Calculated properties

At the HSE06 hybrid DFT level, Li2MnH4 in Cmmm shows a calculated band gap Eg of 1.92 eV.

At the r2SCANh level, monoclinic Cu2 Rb1 S3 in #12 shows a calculated band gap Eg of 1.30 eV.